DFT results

crystal, theory, remark, result
(-311) TB in β-Ga2O3, r2SCAN, -, maximum interstitial hole radius (hole center to nearest nucleus) 2.15 Å
Σ35 (513)[11-2] symmetric tilt grain boundary in CsCl-type IrAl, r2SCAN, -, maximum interstitial hole radius (hole center to nearest nucleus) 2.19 Å
"the a fault with a vector of about [0 -0.15 0.33], which began as the W-rich antiphase boundary on (0 0 1) with displacement vector 1/3[0 0 1] in C11b WSi2", r2SCAN, it slid to another displacement vector as it relaxed, distance from the center of the largest interstitial hole to the nearest nucleus 1.77 Å
the asymmetric 48.9° grain boundary (1 -4 0)/(-10 -2 7) (Σ51) in fluorite AuAl2, r2SCAN, -, distance from the center of the largest interstitial hole to the nearest nucleus 2.75 Å
asymmetric 54.0° grain boundary (-2 -11 8)/(-4 -1 2) (Σ63) in CsCl-type NiAl, r2SCAN, may depend on the cell's size, distance from the center of the largest interstitial hole to the nearest nucleus 1.94 Å
the Σ11 (113)[1-10] symmetric tilt grain boundary in fcc Au, r2SCAN, -, maximum interstitial hole radius (hole center to nearest nucleus) 2.22 Å
the (11-20) twin boundary in WC-type MoP, r2SCAN, -, maximum interstitial hole radius (hole center to nearest nucleus) 2.22 Å
the asymmetric 52.2° grain boundary (5 -11 3)/(-5 -9 7) (Σ31) in fluorite NiSi2, r2SCAN, -, distance from the center of the largest interstitial hole to the nearest nucleus 2.42 Å